Relaxed structures from a DFT study of interstitial Be at the P core of the 90° Shockley partial in InP (F-43m)

They can include metastable forms and reference structures, such as a clean host or a free molecule. Learned potentials proposed many of the starting structures, and made any amorphous part.

The defect in the dipole's cell (BeIn288P288, charge +2), relaxed in r2SCAN:
577
Lattice="20.4103 -20.5032 0.021 22.9027 20.5032 -0.0398 0 0 16.707" pbc="T T T"
P 11.423 -10.654 0.029
P 21.133 -7.266 0.002
P 28.3 -7.273 0.002
In 23.544 -6.408 -0.001
In 30.7 -6.447 0.025
In 8.957 -6.342 0.022
P 30.782 -3.877 0.014
P 37.693 -3.934 0.001
P 8.854 -3.796 0.015
P 23.691 -3.844 -0.004
In 3.962 -2.967 0.007
In 18.931 -2.988 -0.003
P 19.364 -0.453 -0.009
In 1.105 0.43 0.003
In 8.183 0.413 0.035
P 36.871 2.934 -0.009
P 22.072 2.985 -0.011
In 24.483 3.846 -0.004
In 17.375 3.898 -0.004
P 17.441 6.441 0.007
In 19.825 7.283 0.004
In 27.014 7.296 0.021
In 34.336 7.275 0.012
P 12.648 9.786 -0.013
P 19.84 9.832 0.006
P 27.071 9.838 -0.028
In 15.04 10.62 0.034
In 22.226 10.702 -0.002
In 29.479 10.73 0.035
P 22.182 13.255 -0.013
P 29.441 13.276 -0.011
In 17.389 14.021 -0.001
In 24.579 14.119 -0.012
P 24.454 16.669 -0.036
In 19.637 17.492 -0.029
P 3.529 -0.435 0.066
In 31.865 3.752 0.127
P 31.918 6.342 0.096
P 15.006 13.17 0.089
In 14.544 0.594 0.194
In 33.183 -3.102 0.291
P 33.931 -0.625 0.907
In 12.054 0.601 1.463
P 36.004 -0.631 1.744
P 12.757 -3.71 1.928
In 12.681 -6.283 2.03
P 30.052 -0.504 2.008
In 25.383 0.429 1.993
In 40.846 0.448 2.039
P 11.426 3.042 2.013
In 6.753 3.897 2.031
In 13.788 3.942 2.046
In 9.062 7.277 2.029
P 22.837 20.059 2.047
P 17.617 -17.506 2.087
In 20.032 -16.646 2.092
P 19.903 -14.094 2.086
P 27.078 -14.06 2.066
In 15.042 -13.258 2.099
In 22.315 -13.242 2.087
P 15.039 -10.682 2.094
P 22.281 -10.686 2.086
P 29.446 -10.684 2.077
In 31.856 -9.908 2.088
In 17.471 -9.819 2.095
In 24.682 -9.827 2.087
In 10.226 -9.739 2.123
P 31.844 -7.368 2.095
P 17.518 -7.255 2.099
P 24.717 -7.271 2.085
P 10.236 -7.162 2.104
In 19.946 -6.406 2.092
In 27.117 -6.434 2.085
P 27.225 -3.871 2.077
P 5.221 -3.803 2.107
P 20.098 -3.845 2.096
In 29.619 -3.052 2.095
In 36.514 -3.147 2.103
In 22.521 -2.976 2.08
In 7.646 -2.901 2.142
In 15.285 -2.922 2.058
P 15.907 -0.437 2.116
P 22.946 -0.433 2.058
In 4.78 0.437 2.131
In 18.279 0.424 2.107
P 4.387 2.98 2.07
P 18.51 2.982 2.082
P 25.708 2.982 2.066
In 35.549 3.719 2.08
In 20.898 3.85 2.084
In 28.153 3.808 2.08
P 35.517 6.318 2.074
P 21.026 6.407 2.079
P 28.26 6.383 2.067
P 13.844 6.474 2.083
In 16.247 7.26 2.098
In 23.423 7.279 2.081
P 16.247 9.805 2.117
P 23.444 9.835 2.078
P 30.714 9.836 2.102
In 18.633 10.66 2.097
In 25.847 10.696 2.085
P 18.585 13.212 2.097
P 25.818 13.255 2.069
In 20.967 14.087 2.08
In 28.225 14.148 2.083
P 20.837 16.641 2.059
In 23.222 17.514 2.053
In 34.223 -6.549 2.223
In 30.683 7.263 2.158
P 7.234 -0.368 2.252
P 33.035 2.878 2.259
P 34.167 -4.008 2.411
In 32.354 0.403 2.656
P 12.322 -0.411 3.854
In 28.826 0.417 4.038
In 37.086 0.423 3.992
In 11.65 -2.873 4.087
P 26.446 -0.447 4.13
P 39.562 -0.438 4.056
P 14.927 2.975 4.119
P 36.847 2.969 4.149
P 7.874 3.108 4.14
In 39.29 3.839 4.13
In 10.265 3.94 4.111
P 10.255 6.481 4.118
P 24.439 16.644 4.142
In 19.636 17.525 4.134
P 21.221 -17.515 4.18
In 23.624 -16.658 4.182
P 16.28 -14.105 4.178
P 23.498 -14.106 4.178
In 25.896 -13.254 4.171
In 18.703 -13.245 4.177
P 11.428 -10.67 4.194
P 18.677 -10.687 4.176
P 25.849 -10.702 4.174
In 28.247 -9.88 4.169
In 13.845 -9.754 4.171
In 21.093 -9.832 4.176
P 21.139 -7.274 4.174
P 28.246 -7.336 4.174
P 13.864 -7.175 4.15
In 30.657 -6.604 4.187
In 16.318 -6.359 4.182
In 23.544 -6.41 4.171
In 9.035 -6.216 4.193
P 30.641 -4.076 4.166
P 23.684 -3.852 4.166
P 37.703 -3.906 4.205
P 16.433 -3.798 4.189
P 9.068 -3.618 4.198
In 3.934 -2.978 4.184
In 18.9 -2.966 4.178
In 26.088 -2.999 4.162
P 3.533 -0.441 4.174
P 19.363 -0.435 4.234
In 1.13 0.439 4.15
In 14.719 0.404 4.193
In 21.79 0.429 4.177
P 29.356 2.945 4.187
P 22.088 2.982 4.166
In 17.314 3.83 4.163
In 24.498 3.846 4.157
P 31.889 6.349 4.243
P 17.425 6.389 4.18
P 24.629 6.41 4.166
In 19.821 7.246 4.173
In 12.652 7.284 4.168
In 27.034 7.284 4.17
In 34.32 7.251 4.161
P 12.64 9.824 4.174
P 19.835 9.801 4.178
P 27.091 9.848 4.166
In 15.047 10.609 4.212
In 22.225 10.674 4.171
In 29.504 10.758 4.175
P 22.178 13.23 4.164
P 29.512 13.329 4.159
In 17.39 14.041 4.189
In 24.577 14.09 4.157
In 31.848 3.766 4.338
P 15.026 13.15 4.265
In 8.36 0.593 4.38
In 32.927 -3.137 4.489
P 32.252 -0.642 5.131
In 10.845 0.593 5.651
P 30.172 -0.64 5.947
P 36.123 -0.504 6.137
In 40.817 0.433 6.146
In 29.581 -3.14 6.239
In 25.355 0.444 6.245
P 11.432 3.04 6.174
In 20.89 3.835 6.25
In 28.121 3.838 6.245
In 13.822 3.856 6.221
P 13.838 6.412 6.236
P 35.567 6.403 6.242
In 9.063 7.272 6.22
P 25.808 13.238 6.247
In 20.968 14.095 6.245
In 28.213 14.127 6.234
P 20.833 16.653 6.224
In 23.22 17.526 6.223
P 22.846 20.074 6.192
P 17.594 -17.518 6.262
In 20.016 -16.66 6.267
P 19.894 -14.104 6.273
P 27.078 -14.066 6.273
In 22.307 -13.252 6.269
In 15.085 -13.215 6.263
P 15.057 -10.652 6.253
P 22.273 -10.694 6.268
P 29.447 -10.684 6.26
In 31.851 -9.886 6.287
In 17.487 -9.81 6.262
In 24.674 -9.836 6.259
In 10.229 -9.742 6.272
P 17.531 -7.253 6.255
P 24.703 -7.281 6.263
P 31.844 -7.344 6.298
P 10.236 -7.165 6.276
In 27.106 -6.462 6.265
In 19.956 -6.405 6.261
In 12.68 -6.285 6.261
P 20.105 -3.85 6.254
P 27.189 -3.904 6.261
P 5.201 -3.831 6.261
P 12.745 -3.706 6.269
In 36.506 -3.055 6.276
In 22.527 -2.985 6.257
In 7.614 -2.906 6.262
In 15.253 -2.907 6.299
P 6.989 -0.425 6.314
P 22.953 -0.444 6.262
In 4.62 0.431 6.296
In 18.122 0.431 6.307
P 4.378 2.986 6.256
P 18.488 2.977 6.256
P 25.69 2.994 6.255
In 35.641 3.841 6.277
In 6.754 3.888 6.256
P 21.02 6.397 6.265
P 28.25 6.405 6.285
In 16.231 7.242 6.265
In 23.419 7.266 6.256
In 30.671 7.291 6.28
P 16.243 9.791 6.296
P 23.441 9.823 6.261
P 30.71 9.855 6.265
In 18.631 10.646 6.262
In 25.844 10.682 6.251
P 18.593 13.197 6.265
In 34.234 -6.538 6.368
P 15.662 -0.372 6.416
P 33.217 2.936 6.433
P 34.191 -3.991 6.486
In 33.846 0.453 6.822
P 10.573 -0.429 8.028
In 29.126 0.408 8.187
In 37.361 0.397 8.171
In 25.891 -13.205 8.346
P 25.869 -10.656 8.349
In 13.858 -9.784 8.346
In 28.274 -9.829 8.345
P 13.898 -7.22 8.325
In 16.342 -6.39 8.348
P 16.486 -3.838 8.344
P 23.691 -3.844 8.349
In 18.931 -2.987 8.349
In 26.098 -2.978 8.343
In 11.276 -2.89 8.258
P 19.364 -0.453 8.345
P 39.745 -0.455 8.279
P 26.643 -0.443 8.258
In 21.765 0.433 8.328
P 36.872 2.934 8.346
P 7.931 2.985 8.322
P 22.075 2.985 8.345
P 29.396 2.964 8.309
P 15.002 3.106 8.334
In 24.486 3.846 8.337
In 10.293 3.894 8.274
In 17.375 3.898 8.347
In 39.292 3.852 8.325
P 31.922 6.338 8.332
P 10.254 6.441 8.3
In 12.656 7.244 8.323
In 19.824 7.283 8.341
In 27.01 7.297 8.339
In 34.34 7.276 8.321
P 12.648 9.787 8.338
In 22.226 10.702 8.338
In 29.478 10.733 8.332
P 22.182 13.255 8.337
P 29.441 13.279 8.334
In 17.389 14.021 8.348
In 24.579 14.12 8.324
P 24.454 16.67 8.312
In 19.637 17.492 8.321
P 21.213 -17.521 8.356
In 23.612 -16.657 8.361
P 16.266 -14.092 8.365
P 23.505 -14.1 8.357
In 18.696 -13.237 8.364
P 11.425 -10.653 8.367
P 18.67 -10.678 8.358
In 21.089 -9.826 8.356
P 21.134 -7.266 8.356
P 28.301 -7.273 8.354
In 23.544 -6.408 8.354
In 30.701 -6.448 8.374
In 8.958 -6.341 8.361
P 30.783 -3.878 8.358
P 37.693 -3.933 8.352
P 8.854 -3.794 8.366
In 3.962 -2.967 8.358
P 3.53 -0.435 8.419
In 1.105 0.43 8.354
In 8.183 0.414 8.387
P 17.44 6.441 8.355
P 24.621 6.408 8.375
P 19.84 9.832 8.355
P 27.07 9.839 8.371
In 15.039 10.62 8.383
P 15.006 13.17 8.44
In 14.544 0.594 8.547
In 31.87 3.75 8.47
In 33.183 -3.101 8.642
P 33.934 -0.623 9.255
In 12.054 0.601 9.815
P 36.005 -0.633 10.097
P 12.758 -3.705 10.28
In 25.383 0.42 10.339
In 30.774 7.371 10.319
P 17.619 -17.508 10.442
In 20.034 -16.649 10.447
P 19.905 -14.096 10.446
P 27.08 -14.061 10.419
In 22.316 -13.244 10.444
P 15.03 -10.685 10.445
P 22.281 -10.688 10.441
P 29.447 -10.684 10.43
In 31.857 -9.909 10.441
In 17.467 -9.823 10.448
In 24.682 -9.829 10.441
In 10.246 -9.71 10.448
P 31.844 -7.369 10.446
P 24.716 -7.273 10.439
In 19.944 -6.408 10.445
In 27.117 -6.438 10.438
In 12.688 -6.276 10.379
P 27.223 -3.876 10.429
P 20.096 -3.847 10.449
In 29.622 -3.07 10.443
In 22.52 -2.978 10.432
In 15.287 -2.922 10.411
P 30.055 -0.523 10.352
P 22.944 -0.433 10.41
In 40.846 0.446 10.392
P 4.388 2.98 10.423
P 11.425 3.042 10.366
P 18.506 2.981 10.436
P 25.708 2.981 10.419
In 28.167 3.737 10.43
In 35.548 3.705 10.434
In 20.893 3.849 10.434
In 6.754 3.897 10.384
In 13.786 3.942 10.399
P 35.476 6.31 10.418
P 20.991 6.407 10.436
P 13.841 6.475 10.434
In 9.064 7.277 10.381
In 16.243 7.261 10.445
In 23.368 7.297 10.424
P 23.428 9.848 10.436
P 30.718 9.901 10.437
In 18.629 10.662 10.445
In 25.817 10.741 10.424
P 18.584 13.213 10.447
P 25.808 13.287 10.422
In 20.965 14.09 10.428
In 28.226 14.15 10.428
P 20.836 16.643 10.411
In 23.222 17.516 10.401
P 22.838 20.06 10.399
In 15.027 -13.26 10.456
P 17.514 -7.258 10.452
P 10.239 -7.143 10.452
P 5.223 -3.802 10.46
In 36.515 -3.15 10.456
In 7.648 -2.899 10.493
P 15.907 -0.437 10.47
In 4.781 0.438 10.483
In 18.278 0.423 10.46
P 16.244 9.806 10.468
In 34.224 -6.551 10.575
P 7.235 -0.368 10.605
P 33.032 2.873 10.61
P 28.344 6.361 10.604
P 34.168 -4.009 10.761
In 32.353 0.387 11.006
P 12.32 -0.41 12.207
In 37.086 0.416 12.344
In 11.652 -2.872 12.441
P 39.563 -0.439 12.41
In 28.818 0.341 12.39
P 21.224 -17.518 12.534
In 23.626 -16.66 12.536
P 16.264 -14.109 12.532
P 23.502 -14.107 12.532
In 25.899 -13.255 12.525
In 18.694 -13.248 12.532
P 11.397 -10.656 12.546
P 18.671 -10.69 12.53
P 25.85 -10.703 12.527
In 28.248 -9.882 12.522
In 13.845 -9.76 12.524
In 21.089 -9.836 12.529
P 21.134 -7.278 12.528
P 28.246 -7.338 12.528
P 13.857 -7.18 12.504
In 30.659 -6.609 12.541
In 16.315 -6.364 12.536
In 23.539 -6.416 12.525
In 9.037 -6.211 12.547
P 30.642 -4.082 12.52
P 23.677 -3.858 12.52
P 16.43 -3.802 12.542
In 3.937 -2.977 12.538
In 18.898 -2.97 12.531
In 26.081 -3.015 12.516
P 26.427 -0.464 12.483
P 3.535 -0.44 12.528
In 1.132 0.436 12.504
In 14.717 0.404 12.547
In 21.787 0.424 12.53
P 29.356 2.873 12.545
P 14.923 2.974 12.473
P 22.08 2.981 12.518
P 36.848 2.964 12.502
P 7.874 3.108 12.494
In 17.309 3.829 12.516
In 24.493 3.824 12.508
In 39.292 3.835 12.483
In 10.265 3.94 12.465
Be 29.44 6.185 12.544
P 17.406 6.388 12.534
P 24.545 6.398 12.518
P 10.256 6.481 12.472
In 12.652 7.284 12.522
In 19.793 7.252 12.527
In 34.341 7.283 12.503
In 26.849 7.403 12.521
P 12.64 9.824 12.528
P 19.823 9.806 12.531
P 27.066 9.92 12.519
In 22.206 10.689 12.525
In 29.503 10.768 12.532
P 22.171 13.241 12.518
P 29.51 13.334 12.513
In 17.391 14.039 12.542
In 24.565 14.111 12.512
P 24.436 16.66 12.496
In 19.636 17.524 12.487
P 37.703 -3.908 12.558
P 9.068 -3.615 12.552
P 19.36 -0.437 12.587
P 31.665 6.309 12.597
In 15.047 10.609 12.565
P 15.026 13.149 12.619
In 8.36 0.593 12.734
In 31.844 3.674 12.71
In 32.93 -3.145 12.842
P 32.252 -0.649 13.484
In 10.845 0.593 14.006
P 30.178 -0.654 14.312
P 36.123 -0.508 14.491
In 40.817 0.431 14.501
P 11.431 3.04 14.529
P 28.324 6.382 14.457
P 22.846 20.075 14.547
P 17.595 -17.52 14.615
In 20.018 -16.662 14.62
P 19.894 -14.106 14.621
P 27.08 -14.067 14.627
In 22.307 -13.254 14.621
In 15.059 -13.219 14.611
P 15.044 -10.656 14.609
P 22.272 -10.696 14.62
P 29.448 -10.685 14.614
In 31.852 -9.887 14.643
In 17.48 -9.814 14.616
In 24.673 -9.837 14.612
P 17.526 -7.257 14.61
P 24.702 -7.283 14.616
P 10.238 -7.151 14.634
In 27.105 -6.465 14.619
In 19.952 -6.409 14.615
In 12.685 -6.28 14.619
P 20.102 -3.853 14.609
P 27.189 -3.908 14.616
P 5.203 -3.831 14.616
P 12.746 -3.703 14.623
In 29.584 -3.154 14.597
In 36.507 -3.059 14.631
In 22.524 -2.988 14.612
In 7.615 -2.906 14.619
P 22.949 -0.445 14.616
In 25.353 0.432 14.605
P 4.379 2.986 14.611
P 18.483 2.976 14.609
P 25.678 2.99 14.609
In 20.884 3.834 14.605
In 28.118 3.767 14.602
In 35.642 3.829 14.626
In 6.755 3.888 14.61
In 13.82 3.856 14.576
P 13.835 6.412 14.593
P 20.987 6.397 14.616
P 35.514 6.396 14.598
In 16.227 7.243 14.626
In 9.065 7.272 14.574
In 23.368 7.283 14.621
P 23.425 9.835 14.611
P 30.711 9.906 14.637
In 18.628 10.647 14.622
In 25.814 10.724 14.619
P 18.592 13.198 14.621
P 25.799 13.269 14.601
In 20.966 14.098 14.605
In 28.215 14.128 14.597
P 20.832 16.654 14.58
In 23.219 17.528 14.583
In 10.244 -9.72 14.654
P 31.844 -7.345 14.654
In 34.234 -6.541 14.723
In 15.254 -2.907 14.653
P 6.99 -0.425 14.668
In 4.621 0.431 14.651
In 18.12 0.429 14.661
P 16.24 9.792 14.652
P 34.191 -3.993 14.842
P 15.661 -0.372 14.77
P 33.217 2.928 14.802
In 30.758 7.379 14.811
In 33.844 0.436 15.181
P 10.573 -0.43 16.383
In 29.124 0.411 16.547
In 37.36 0.397 16.524
In 11.276 -2.891 16.615
P 39.744 -0.455 16.634
P 26.642 -0.444 16.617
In 10.293 3.895 16.629
P 21.213 -17.521 16.71
In 23.612 -16.657 16.714
P 16.261 -14.092 16.705
P 23.505 -14.1 16.709
In 18.692 -13.238 16.707
In 25.891 -13.205 16.699
P 18.669 -10.678 16.709
P 25.869 -10.656 16.702
In 13.857 -9.785 16.71
In 21.088 -9.827 16.708
In 28.274 -9.829 16.699
P 13.897 -7.221 16.682
In 16.342 -6.39 16.704
P 16.486 -3.839 16.699
In 26.098 -2.978 16.697
In 21.764 0.432 16.685
P 7.931 2.985 16.676
P 29.389 2.967 16.675
P 15.002 3.106 16.688
In 39.291 3.852 16.676
P 10.254 6.441 16.655
P 24.624 6.408 16.675
In 12.656 7.244 16.681
